[phonons alone in r2SCAN, at 300 K] AgGaLi (space group P6̄m2), spin-orbit: if heavy: phonon-limited electrical resistivity at 300 K = 14.63 micro-ohm cm, conduction-electron mean free path at 300 K calculated with r2SCAN plus any correction for spin-orbit interaction = 8.4 nm
[r²SCAN] Ti3SiN2 (space group P63/mmc): minimum over directions of the phonon-limited resistivity ρ at 300 K (r2SCAN, with SOC correction if any) = 49.32 micro-ohm cm